Calculations on Hf8C3As2N3 (P-3m1) with rSCAN yield an electronic density of states near the Fermi level (within about 0.4 eV) of 0.233 states/eV per atom.
With DFT-r2SCAN, we obtain for Al substituting for Ge in Sn4GeSi3 (Amm2) (1 in 4) a substitution energy E_sub of 0.52 eV.